Within HISS, the point defect Na_In in c-In2O3 (6-coordinate In site, mean In–O bond length 2.18 Å, spin-only moments 1 μB (charge -1) and 0 μB (charge -2)) (remark: one charge is never the lowest (negative U); such barriers missed their lab check, and real ones can be far lower) is found to have a classical electron-capture energy barrier from the crossing of the configuration-coordinate curves, initial charge -1 of 0.04 eV and a Marcus barrier for conduction-band electron capture by the -1 charge state of 0.07 eV.
a single P adatom on Cu(110) was studied in DFT-PBEsol (remark: the same calculation in r2SCAN+rVV10 missed its lab check on barriers), where its activation energy for adatom hopping along the easiest direction equals 0.414 eV and its second-lowest directional hopping barrier for surface diffusion equals 1.696 eV.
Ta-for-Ti substitution at one site 4.2 Å below the TiN(100) surface was studied in rev-vdW-DF2 (remark: run without spin, though it may be magnetic), where its perpendicular height of tantalum measured from the outermost atoms of the clean surface equals -4.23 angstrom, its Ta offset from the lattice site equals 0.01 angstrom, its shortest d(Ta–N) equals 2.13 angstrom, its shortest d(Ta–Ti) equals 2.95 angstrom, its Bader charge of the tantalum atom equals 1.96 e and its maximum atomic displacement d_max in the host equals 0.05 angstrom.
a near-interface interstitial H atom in the SiO2-on-GaN(1-100) stack (on the a-SiO2 side, 0.1 Å from interface 1, bonds: 1 O at charge +1, 1 Si at charge -1) was studied in TASK (remark: one site in one model; the H stays a proton, with its electrons on the stack's own atoms; its depth differs with its charge; the same calculation in HSE06 missed its lab check), where its effective correlation energy U for defect charge q = 0 equals -1.07 eV.
The band of the Si-N stretch of NH2 bonded to Hf and Si (mixed with the motion of the slab's own bonds; 5 modes per cell) at the reacting site before the step N-HfCl3* + N2H4 → N-HfCl2(NHNH2)* + HCl (earlier: HfCl4 binds at N-H and loses Cl as HCl) on β-Si3N4(0001) with NH2 and NH coverages of 6.0 and 6.0 nm⁻² (in-plane cell area of 1.5 nm²) was studied in r²SCAN+rVV10 (remark: such values missed their lab check in r2SCAN+rVV10), where its intensity-weighted band center in the harmonic approximation equals 790 cm^-1 and its harmonic frequency with H replaced by D equals 760 cm^-1.
Within ωB97M-V/SMD//B3LYP-D4, the aqueous cleavage of the Si-O bond of SiF3-OAl(OH)3⁻ (a cluster model of a silicate of Al) by water (+3 explicit H2O, pure H2O, associative) (remark: this method missed its lab check; includes the metal's uptake of water; the metal may hold too few waters; forms with a further bridge, which can be much lower, were left out) is found to have a ΔE(IM3, adduct) relative to separated reactants of -55.0 kJ/mol, an electronic energy of the fourth transition state relative to the separated reactants (Si-O forms) of -30.3 kJ/mol, an E_rel of intermediate 4 (adduct, electronic energy, zero at isolated reactants) of -46.8 kJ/mol, an electronic energy of transition state 5 (H transfer) vs. separated reactants of -34.3 kJ/mol, a ΔE_elec(separated reactants → adduct IM5) of -35.5 kJ/mol and a TS6 electronic energy relative to separated reactants (Si-O bond breaking) of -21.6 kJ/mol.
an intermediate of the gas-phase ligand exchange Ti(N(CH3)2)2Cl2 + BH3 → TiH(N(CH3)2)2Cl + BH2Cl (S = 0, new bonds formed and old bonds not yet broken) was studied in r²SCAN-D4//ωB97X-D3(BJ) (remark: not checked against measurements), where its ΔH(298 K) relative to separated reactants equals -67.0 kJ/mol.
Within r²SCAN+rVV10, polar orthorhombic (Pca21) Hf0.5Zr0.5O2 with Sc on 6.25% of the cation sites and P on 6.25% of the cation sites (stress-free, one quasi-random Hf14Zr14Sc2P2O64 cell, single domain, axis 1 the long one and 3 along the polarization as counted from fluorite) (remark: not checked against measurements; linear only in small strains; functionals disagree widely) is found to have a piezoelectric stress coefficient e33 of -0.55 C/m2.